Q: What does PBE give for alpha-zirconium?
A: The D(E) averaged from about 0.4 eV below to about 0.4 eV above E_F is 1.125 states/eV per atom, the intraband plasma frequency ω_p (isotropic average) is 3.941 eV, the intraband plasma frequency ω_p (E ∥ ab) is 3.775 eV, the ħω_p,c is 4.254 eV, the directionally averaged resistivity–mean free path product is 13.70 10⁻¹⁶ Ω m² and the ab-plane ρ × λ is 16.29 10⁻¹⁶ Ω m².

Q: What does PBE give for H2CaCdO2Cl2 (space group P3m1) (3 + 3 superlattice) (remark: doubtful)?
A: The harmonic mean of the directional hole effective masses is 2.047 m_0.

Task: estimate the r²SCAN result for ordered Mg0.5Zn0.5Se (space group Pmc21) (1 + 1 superlattice).
Answer: harmonic mean of the directional hole effective masses 0.455 m_0

Q: What does vdW-DF give for ordered Cd0.25Mg0.25Zn0.5Se0.5S0.5 (space group P-42m) (2 + 2 superlattice)?
A: The effective mass of electrons is 0.15 m_0.

Task: estimate the Stillinger-Weber (force field) result for ordered Cd0.25Hg0.25Zn0.5Se0.5Te0.5 (space group Pc) (2 + 2 superlattice).
Answer: G_VRH 23.34 GPa, isotropic Young's modulus in the Voigt–Reuss–Hill (VRH) scheme 61.18 GPa, Poisson's ratio (Voigt–Reuss–Hill average) 0.310, longitudinal wave speed c_L in a polycrystal 3.666 km/s, transverse acoustic velocity v_T in polycrystalline form 1.922 km/s and Debye temperature from elastic wave velocities 210.4 K

Task: estimate the PBEsol result for Ruddlesden–Popper Nb2SrLi2O7 (space group I4/mmm).
Answer: harmonic mean of the directional hole effective masses 1.605 m_0

Q: What does PET-OMAD-S (machine-learned potential) give for Ti2Nb2Si3Pd (space group Pmmm)?
A: The G_VRH is 61.02 GPa, the isotropic Young's modulus in the Voigt–Reuss–Hill (VRH) scheme is 162.8 GPa, the maximum zone-centre vibrational frequency of the computational cell is 394.3 cm⁻¹, the Poisson's ratio (Voigt–Reuss–Hill average) is 0.334, the longitudinal wave speed c_L in a polycrystal is 6.079 km/s and the transverse acoustic velocity v_T in polycrystalline form is 3.033 km/s.

Task: estimate the revPBE+D3(BJ) result for an isolated sheet of indium monosulfide (two layers, parallel, S over In).
Answer: E_vac − E_CBM 4.60 eV